First-principles data

scandium oxide fluoride (ScOF) (space group Fddd); G₀W₀@r2SCAN; smallest vertical quasi-particle gap at the G₀W₀ level with an r²SCAN reference 7.81 eV; offset of the smallest direct gap above the band gap in G0W0 starting from r2SCAN 0.03 eV
IrBO3 (space group R-3c), start: r²SCAN; G₀W₀@r2SCAN; smallest vertical quasi-particle gap at the G₀W₀ level with an r²SCAN reference 3.48 eV; offset of the smallest direct gap above the band gap in G0W0 starting from r2SCAN 0.00 eV
lithium scandium tetrafluoride (LiScF4) (space group I4_1/a); G₀W₀@r2SCAN; smallest vertical quasi-particle gap at the G₀W₀ level with an r²SCAN reference 11.28 eV; offset of the smallest direct gap above the band gap in G0W0 starting from r2SCAN 0.04 eV